First-principles data

* rhombohedral MgLa2Te4 (space group R-3m, No. 166): optPBE-vdW (remark: without LO-TO splitting) highest zone-center phonon 207 cm-1
* tetragonal Ir4HgTl3 (space group P4/mmm, No. 123): HSE06 (remark: doubtful: it includes the strain energy of another functional's geometry) formation energy 0.5 eV/atom
* C4Br6 (space group R-3m), at 4.5 GPa: HSE06+D3 theoretical band gap 3.3 eV
* rhombohedral Li2MgCoN2 (space group R3m, No. 160): PBEsol (remark: not the ground state) elastic Debye temperature 725.6 K